crystal  space group  functional  formation energy [eV per atom]
Mg2Zn2PBr5  P21/m  r2SCAN meta-GGA  -1.21